DFT results

KLuMgTe₃ (space group Cmcm) by r2SCAN+rVV10 => calculated VBM–CBM gap 2.00 eV
ZrPtAu (space group Cmcm) by r2SCAN => mean imaginary part of the interband dielectric function from 800 to 2500 nm 5.9
LaRhTe (space group P3m1) by r2SCAN => product of resistivity and electron mean free path along the least favourable axis 55.7 ×10⁻¹⁶ Ω m²
Rh2FeGe (space group I4/mmm) by r2SCAN => elastic stiffness C11 289 GPa, elastic stiffness C12 197 GPa, elastic stiffness C13 177 GPa, elastic stiffness C33 312 GPa, elastic stiffness C44 90.7 GPa, elastic stiffness C66 136 GPa
Ca₂MnTaO₆ (space group P2₁/c) by r2SCAN+U => Mn 3d orbital occupancy per atom 4.9, centre of gravity of the occupied Mn 3d states with respect to the top of the valence band -4.23 eV, Ta 5d orbital occupancy per atom 2.4, centre of gravity of the occupied Ta 5d states with respect to the top of the valence band -5.07 eV, O 2p orbital occupancy per atom 5.1, centre of gravity of the occupied O 2p states with respect to the top of the valence band -3.62 eV
CsNbMoO6 (space group P3) by r2SCAN => calculated minimum direct energy gap 3.62 eV
ScPd2Ga2Sn (space group P-3m1) by r2SCAN => shortest Pd–Ga distance 2.59 Å, shortest Sc–Ga distance 2.85 Å, shortest Pd–Sn distance 2.99 Å
MgZrCo (space group Cmcm) by r2SCAN => average Bader volume of Mg 17.2 Å³, average Bader volume of Zr 16.6 Å³, average Bader volume of Co 21.9 Å³
MgCu4Ge (space group F-43m) by r2SCAN => partial DOS of Cu 3d states at E_F per eV and Cu atom 0.050, partial DOS of Ge 4s states at E_F per eV and Ge atom 0.008, partial DOS of Ge 4p states at E_F per eV and Ge atom 0.26
NbTeSe (space group P3m1) by r2SCAN+rVV10 => V_zz(Se) -1.63 ×10²¹ V/m², EFG asymmetry parameter η at the Se site 0.00
Sr₈As₅Cl (space group I4̄) by r2SCAN+rVV10 => average Bader volume of Sr 20.7 Å³, average Bader volume of As 43.5 Å³, average Bader volume of Cl 34.0 Å³
Sc₃Nb₂WC₆ (space group C2/m) by r2SCAN => spectral reflectance R(λ) at 450 nm 41 %, spectral reflectance R(λ) at 550 nm 45 %, spectral reflectance R(λ) at 633 nm 48 %, spectral reflectance R(λ) at 650 nm 48 %